At the rev-vdW-DF2 level, the AlHCl2/Mo(110) adsorption system (remark: some starts fell apart, so it may be short-lived) shows a minimum bond length from adsorbed-species aluminum to surface molybdenum of 2.56 Å, a minimum bond length from adsorbed-species chlorine to surface molybdenum of 2.77 Å, a minimum bond length from adsorbed-species hydrogen to surface molybdenum of 1.91 Å, a longest aluminum-chlorine bond length in the adsorbate of 2.20 Å and an intra-adsorbate Al–H bond length of 1.74 Å.